When GaP (F-43m) is measured, the ionisation energy is 6.01 eV. DFT (PBEsol) gives the (11-20) surface of wurtzite GaP (space group P63mc) (5.7 Å film) an ionization potential of 5.7 eV.